Computed values

Crystal, Space group, Case, Method, Result
monoclinic Ag2SiTe3, No. 9, -, r²SCAN+rVV10, ρ 6.16 g cm⁻³; cohesive energy per atom 3.19 eV per atom
trigonal Ru15CuB24, No. 156, -, r2SCAN meta-GGA, incompressibility 305 GPa
monoclinic HoIn15Sb16, No. 8, non-spin-polarized, r²SCAN+rVV10, volume per atom 34.7 Å³/atom
Zr3Tc3SiP2, P-62m, -, r2SCAN meta-GGA, incompressibility 213 GPa
rhombohedral K4BaI6, No. 167, -, "the study of doping limits (r²SCAN+rVV10, against HSE06's band edges)", n-type doping limit below the CBM 0.33 eV
(001) monoclinic Bi3InTa4O16 surface, No. 3, against: CdTe, r²SCAN+rVV10, ionization potential (semilocal DFT) 7.28 eV; EA (semi-local DFT) 4.06 eV
tetragonal Sc15C19, No. 128, -, r2SCAN meta-GGA, elongation of the equilibrium morphology 1.28; ECS flatness 1; proportion of the equilibrium particle surface occupied by the dominant facet type 36 %; area-weighted mean surface energy from the Wulff construction 1.65 J/m2; formation energy of a 5-nanometer particle -0.401 eV per atom; ECS sphericity 0.93
orthorhombic Zr4SiN2, No. 63, -, r2SCAN meta-GGA, calculated energy band gap 0.00 eV
monoclinic Sm2MgPdO6, No. 14, -, r2SCAN meta-GGA, volume per atom 11.8 Å³/atom
Bi4SiSe7, P-3m1, -, r²SCAN+D4, formation energy per atom -0.33 eV per atom
triclinic Sn24Ge7O37(SeO3), No. 1, -, r²SCANh, formation energy per atom -1.40 eV per atom
rhombohedral LiCa3SbO6, No. 167, "neutral vacancy on the oxygen sublattice, O-rich limit", r2SCAN meta-GGA, formation energy E_f 4.57 eV